Calculated properties

Ga2TeSeS (Cc) | DFT-HSE06 | calculated E<sub>gap</sub> with SO coupling 2.20 eV | calculated direct band gap with SOC 2.22 eV